trigonal LaYO3 in P-3m1, biaxially strained by -0.8% in the (0001) plane | PET-OMAD-S (machine-learned potential) | strain energy: 8.791 meV atom⁻¹ | ⟨σ∥⟩ (tension positive): 3.376 GPa
tetragonal CaFCl in P4/nmm, biaxially strained by -0.75% in the (001) plane | LDA | strain energy: 0.594 meV atom⁻¹ | ⟨σ∥⟩ (tension positive): -0.783 GPa
trigonal Li2MnF6 in P-31c, under uniaxial strain of +3% in the [0001] direction | MACE-MPA-0 (machine-learned potential) | strain energy: 1.822 meV atom⁻¹ | stress along the uniaxial loading direction (positive for tension): 1.719 GPa
monoclinic Co5Pd3 in C2/m, uniaxially strained by -4.5% along [010], zero transverse strain | MEAM (force field) | strain energy: 33.52 meV atom⁻¹ | stress along the uniaxial loading direction (positive for tension): -20.26 GPa
orthorhombic Sn2SiGe3 in Imm2, biaxially strained by +0.5% in the (001) plane | GFN1-xTB (tight binding) | strain energy: 0.408 meV atom⁻¹ | ⟨σ∥⟩ (tension positive): 0.433 GPa
tetragonal NiAg2Cu4 in I4mm, biaxially strained by -3% in the (001) plane | PET-OMat-S (machine-learned potential) | strain energy: 2.004 meV atom⁻¹ | ⟨σ∥⟩ (tension positive): -0.911 GPa
ordered Zr0.5Ti0.5Se2, two-dimensional crystal, biaxial in-plane strain ε = +0.5% | GGA-PBEsol | strain energy: 0.458 meV atom⁻¹ | avg. in-plane σ2D (tension > 0): 0.410 N/m
GaAl2As3 in P3m1, +2% biaxial strain in the (11-20) plane, other dimensions held | PET-OMAD-S (machine-learned potential) | strain energy: 8.719 meV atom⁻¹ | ⟨σ∥⟩ (tension positive): 2.930 GPa
cubic Hf4Co7Ge6 in Im-3m, under +3% shear between [110] and [001] | SevenNet-l3i5 (machine-learned potential) | strain energy: 2.312 meV atom⁻¹ | shear stress σs: 1.742 GPa
orthorhombic TiMoSi4 in Amm2, biaxially strained by +2.4% in the (100) plane | SevenNet-l3i5 (machine-learned potential) | strain energy: 6.584 meV atom⁻¹ | ⟨σ∥⟩ (tension positive): 3.101 GPa
tetragonal SnSb in P4/mmm, under uniaxial strain of -0.75% in the [110] direction | PET-OMAD-S (machine-learned potential) | strain energy: 0.190 meV atom⁻¹ | stress along the uniaxial loading direction (positive for tension): -0.298 GPa
orthorhombic LaY3N4 in Cmmm, +2% biaxial strain parallel to (001), zero out-of-plane strain | GGA-PBEsol | strain energy: 14.16 meV atom⁻¹ | ⟨σ∥⟩ (tension positive): 7.193 GPa
trigonal ordered CuIn0.5Ga0.5O2 in P-3m1, under uniaxial strain of +1.2% in the [1-100] direction | GGA-PBEsol | strain energy: 0.651 meV atom⁻¹ | stress along the uniaxial loading direction (positive for tension): 1.600 GPa
monoclinic ordered PdTe0.5Se1.5 in Pc, biaxially strained by -4.5% in the (001) plane | rev-vdW-DF2 (remark: doubtful) | strain energy: 14.17 meV atom⁻¹ | ⟨σ∥⟩ (tension positive): -1.822 GPa
monoclinic ordered GaAs0.75P0.25 in Cm, -3% biaxial strain parallel to (001), zero out-of-plane strain | PET-MAD-S 1.6 (machine-learned potential) | strain energy: 21.63 meV atom⁻¹ | ⟨σ∥⟩ (tension positive): -5.583 GPa
monoclinic Ti2Nb2MoN5 in Cm, biaxially strained by +3.6% in the (001) plane | PET-OMAD-S (machine-learned potential) | strain energy: 32.80 meV atom⁻¹ | ⟨σ∥⟩ (tension positive): 14.04 GPa
Sb2Se2Te, two-dimensional crystal, biaxial in-plane strain ε = +4.5% | rev-vdW-DF2 | strain energy: 30.15 meV atom⁻¹ | avg. in-plane σ2D (tension > 0): 3.259 N/m
beta-quartz SiO2, biaxially strained by -1% in the (0001) plane | GGA-PBEsol | strain energy: 1.256 meV atom⁻¹ | ⟨σ∥⟩ (tension positive): -1.406 GPa
monoclinic ordered Cd0.5Zn0.5O in Cm, biaxially strained by -0.75% in the (001) plane | CHGNet 0.3.0 (machine-learned potential) | strain energy: 0.566 meV atom⁻¹ | ⟨σ∥⟩ (tension positive): -0.823 GPa
cubic TiS2, biaxially strained by +0.75% in the (001) plane | GGA-PBE | strain energy: 0.366 meV atom⁻¹ | ⟨σ∥⟩ (tension positive): 0.581 GPa
monoclinic ordered Zr0.5Ti0.5SnS4 in C2/m, -3.6% biaxial strain parallel to (001), zero out-of-plane strain | PET-OMAD-S (machine-learned potential) | strain energy: 20.68 meV atom⁻¹ | ⟨σ∥⟩ (tension positive): -4.634 GPa
Hf3Se5Te, sheet, -0.8% uniaxial strain along a shortest lattice vector | PET-OMAD-S (machine-learned potential) | strain energy: 0.420 meV atom⁻¹ | in-plane uniaxial stress (+ tensile, − compressive): -0.442 N/m
tetragonal In4NP2Sb in P-4m2, under +6.75% shear between [001] and [100] | GGA-PBE | strain energy: 11.46 meV atom⁻¹ | shear stress σs: 2.103 GPa
monoclinic ScAlO3 in C2/m, biaxially strained by +1.5% in the (001) plane | LDA | strain energy: 4.628 meV atom⁻¹ | ⟨σ∥⟩ (tension positive): 5.122 GPa